First-principles data

amorphous HfO2 with 6.7 OH per nm², reaction Hf(NEtMe)4 → HfC12H32N4(H)* (in which the surface's O-H bond parts, with what it took from the surface in brackets; Hf(NEtMe)4 = tetrakis(ethylmethylamido)hafnium) at a full inhibitor layer of bis(dimethylamino)dimethylsilane (bound by SiMe2(NMe2)2 + H* → SiC4H12N* + C2H7N; 1.7 per nm²), less one molecule per cell,, 1.19 nm² cell / r2SCAN+rVV10 (remark: not checked against measurements; crowded by its periodic images; one patch of a glass that a learned potential made) / transition-state energy relative to the adsorbed state 0.07 eV
SiO$_2$ (amorphous, Si-CH$_3$ surface density 4.1/nm²), reaction RuO4 → RuO4 (which only trades O with the surface, and is left with no bond to it), A = 1.45 nm² per cell / r2SCAN+rVV10 (remark: this method missed its lab check on barriers; a lower path may exist; a lower, reacted state exists; may include the release of crowding strain; one patch of a glass that a learned potential made; the saddle may be that of another motion; the slab may have a lower form) / transition-state energy relative to the adsorbed state 2.47 eV
clean strained-Si (001) surface (2×1, −3.0% in-plane strain), reaction Ge2H6(g) → GeH3* + GeH3* (dissociative adsorption; the two halves go to facing atoms of two dimer rows) at whichever two nearby dimer atoms give the lowest path (bare Si and bare Si), A = 2.22 nm² per surface cell / rev-vdW-DF2//r2SCAN+rVV10 (remark: r2SCAN+rVV10 missed its lab check on barriers; a state with two lone dangling bonds may have a lower, spin-polarized form) / forward reaction barrier from the adsorbed state 0.67 eV / ΔE$_{TS}$ with reactants at infinite separation as reference 0.00 eV / activation energy of the reverse reaction 1.61 eV / overall reaction barrier, maximum energy rise from any state to a subsequent state 0.67 eV
Cu2O(100) with 5.6 bridging OH per nm² (a model of copper's native oxide), reaction Ru(dmpd)2 → C14H21Ru* + H* (by C-H scission; Ru(dmpd)2 = bis(2,4-dimethylpentadienyl)ruthenium), 1.43 nm² cell / HSE06-D3(BJ)//r2SCAN+rVV10 (remark: r2SCAN+rVV10 missed its lab check on barriers) / transition-state energy relative to the adsorbed state 1.57 eV / ΔE‡ relative to the separated reactants 0.45 eV